CoNiTa4 [P4/mmm], 1 + 1 superlattice by SevenNet-0 (machine-learned potential) => average volume per atom 17 Å3/atom